Simulation summary

HBr-treated amorphous InGaZnO4 (bare before treatment, 12.0 HBr/nm² adsorbed), surface unit cell of 1.16 nm² by r2SCAN+rVV10 (remark: a rebuilt layer, which a real surface needn't reach; from a provisional projection; one patch of a glass that a learned potential made) -> mean ICOHP in the starting surface of the indium–oxygen back bonds that remain intact, surface In subsequently bonded to 1 added Br -4.60 eV, final-state average ICOHP of the unbroken back bonds to O of surface In atoms having 1 added Br neighbours -4.66 eV
H2O on clean NiSi(010) (Pnma setting, b the shortest axis), not dissociated, surface concentration 0.89E14 cm-2 by RPBE (remark: the thin slab distorts; the surface is metastable, as it has a lower form) -> length of the shortest adsorbate-to-surface O-Si bond 2.03 Å
the aqueous cleavage of the Si-O bond of Si(OSiH3)F2-OSiH3 (a cluster model of SiO2) by HF, 2 further explicit waters, etchant at 1 mol/L, associative path by ωB97M-V/C-PCM//B3LYP-D4 (remark: this method missed its lab check; the change with temperature is unreliable; rough, as its top isn't a saddle) -> log10 k (Eyring, per bond, k in s⁻¹, 80 °C, 1 M etchant) 2.2
cyclic C(CH3)CH2CH2CH2CH adsorbed on the Ru(0001) surface by rev-vdW-DF2 -> d(C_ads–Ru_surf), shortest 2.19 Å, d(H_ads–Ru_surf), shortest 2.00 Å, longest C–C bond in the adsorbed species 1.53 Å, C–H bond distance in the adsorbate 1.14 Å
β-silicon nitride, Pb_Si, minimum-energy configuration at every charge state by DD-r2SCAN (remark: not checked against measurements) -> V_rel (q = -2, E_F = VBM) 11.7 Å^3, relaxation volume in charge state -2 with the Fermi level at the conduction band minimum 7.2 Å^3, sensitivity of the defect formation energy to biaxial tensile strain in the (001) plane, charge state -2, electron chemical potential at the VBM -418 meV/%, dE_f/dε for uniaxial stress ∥ [100] (ε > 0 in tension, q = -2, E_F = E_VBM, min. over orientations) -295 meV/%, max. dE_f/dε over orientations (uniaxial stress ∥ [100], tensile ε > 0, q = -2, E_F = E_VBM) 38 meV/%
Cr-for-S substitution in a freestanding 2H-phase WS2 monolayer by dielectric-dependent range-separated hybrid r2SCAN -> most stable charge state for E_F at midgap 0.00 e, largest stable q (signed) 1 e, lowest thermodynamically stable charge state -1 e
a free-standing (111) film of 5 cation layers cut from polar orthorhombic (Pca21) HfO2, polar axis c, at -1.5% biaxial strain, with 1 × (OH⁻ added on the positive face and H⁺ added on the negative face) per 44 Å² cell by one-shot HSE06 on r2SCAN+rVV10 orbitals and geometries (remark: not checked against measurements; sensitive to the arrangement of H; the k-mesh can miss a band edge) -> ionization energy at the positive polar face 7.32 eV, ionization potential of the negatively polarized surface 7.01 eV, electron affinity of the positive polar surface 1.54 eV, electron affinity of the negative polar surface 1.23 eV, theoretical E_gap (counting any surface states) 5.8 eV
gas-phase dissociative ionization e⁻ + Zr(CF3)(OMe)3 → Zr(CF3)(OMe)2⁺ (rearranged) + OCH3 + 2 e⁻ by r2SCAN-D4//ωB97X-D3(BJ) (remark: not checked against measurements) -> reaction threshold energy from thermochemistry at 0 K 9.91 eV
Na atom occupying an Ta site in amorphous TaN, mean value over the sites sampled by RPBE on r2SCAN geometries (remark: not checked against measurements; a learned potential made the glass) -> formation energy of the substitutional atom, bulk Na and Ta references 1.36 eV
alpha-quartz silica, Fe_Si, spin state with total moment 4 μB for defect charge 0 and 5 μB for defect charge -1, metastable form of the defect at charge -1 by HISS (remark: such values missed their lab check) -> spectral width of the emission at T = 0 K (e⁻ capture, initial q = 0) 0.68 eV, emission FWHM at 0 K for hole capture in charge state -1 0.59 eV
gas-phase reaction SbMe2I → SbMe2 + I by ωB97M-V//PBE0-D3(BJ) -> BDE at 298 K 220.2 kJ/mol, reaction free energy at 298 K and 1 bar 183 kJ/mol, reaction free energy at 500 K and 1 bar 157 kJ/mol, reaction free energy at 700 K and 1 bar 132 kJ/mol
titanium silicate model compound Si(OH)3-OTi(OH)3 undergoing Si–O cleavage by HF combined with H3O⁺ in aqueous medium, associative mechanism, 3 additional explicit waters, preformed etchant complex at 1 mol/L by ωB97M-V/SMD//B3LYP-D4 (remark: this method missed its lab check; the metal has fewer neighbors than in many solids, so may react far more easily than its film; the metal may hold too few waters; forms with a further bridge, which can be much lower, were left out) -> maximum Gibbs energy rise from the reactants or any minimum to a later transition state at 25 °C 43.0 kJ/mol, log10(k_Eyring/s⁻¹) per bond at 25 °C with 1 mol/L pre-associated etchant 5.3
isolated neutral S–Ge atom pair, lowest electronic state found, relative to the separated-atom limit by scalar-relativistic ωB97M-V (remark: not checked against measurements) -> V(r = 0.5 Å) 1012.6 eV, V(r = 0.6 Å) 560.4 eV, V(r = 0.7 Å) 317.3 eV, V(r = 0.8 Å) 190.9 eV, V(r = 0.9 Å) 120.7 eV, V(r = 1 Å) 78.09 eV
rock salt GaN with Ca on 4.17% of the cation sites and Hf on 4.17% of the cation sites, stress-free, one quasi-random Ga44Ca2Hf2N48 cell by LDA (remark: the same calculation in r2SCAN+rVV10 missed its lab check) -> energy above the wurtzite phase 716.7 meV per formula unit
a-Al2O3 functionalized with OH at 7.2 groups/nm², surface O atom (bonded to H and Al, and to Ga of the adsorbate; level with the adsorbate-free surface's top heavy atom) beside intact adsorbed GaCl3, surface coverage 0.90 nm⁻² by PBEsol ΔSCF on r2SCAN+rVV10 geometries (remark: its lab check passed, but had no case like this; one small patch, and a learned potential made the glass; the surface is metastable, as it has a lower form; a bond of the surface opens) -> O 1s XPS binding energy referred to the vacuum level of the surface before adsorption and calibrated to a single measured peak 538.00 eV, O 1s core-level shift with respect to the substrate line 1.96 eV
amorphous In-Ga-Zn oxide (In:Ga:Zn = 4:2:3), O atom (bonded to 2 In and 1 Ga; 3.22 Å from the defect) at interstitial H (charge -1; as a hydroxyl; nearest metals Ga at 2.4 Å, Zn at 2.6 Å, Zn at 2.8 Å, In at 2.9 Å and Ga at 3.0 Å) by r²SCAN (remark: not checked against measurements; a learned potential made the glass; metals trap two of the electrons, and in HSE06 such forms are almost never as stable as charge +1; without the cell's charged background, about 0.2 eV higher per unit of positive charge; with the core hole its sign may differ) -> O 1s BE shift (initial state only) vs. mean O BE of the defect-free film -0.40 eV, initial-state O 1s core-level binding energy shift relative to the same atom in the defect-free structure 0.22 eV